According to r2SCAN+SOC, Sn₂Au₂LaBa (space group P3̄m1) has an electronic density of states near the Fermi level (within about 0.2 eV) of 0.580 states/eV per atom.

At the rVV10+SOC level, plutonium tribromide (space group Cmcm) (remark: doubtful) shows an electronic density of states near the Fermi level (within about 0.2 eV) of 1.589 states/eV per atom.

At the HISS level, V₅S₄ (101) (space group I4/m) (5.9 Å thick film) shows an electronic density of states near the Fermi level (within about 0.2 eV) of 0.271 states/eV per atom.

According to r2SCAN+SOC, InPt₂Ti₂ (space group P4/mbm) has an electronic density of states near the Fermi level (within about 0.2 eV) of 0.599 states/eV per atom.